First-principles data

We ran HSE on Ru2PtCuAl2 (No. 123) (remark: doubtful: it includes the strain energy of another functional's geometry) and found that its E_f is -0.50 eV per atom.
When a (11-20)-oriented MgPb4S2Se3 surface (No. 160) (4.2 Å thick layer) is calculated with GGA-PBEsol (remark: doubtful: the cells may differ in a second way, such as a distortion that only some of them made, so their differences needn't come from the stated change), the ionization potential (IP) is 5.09 eV.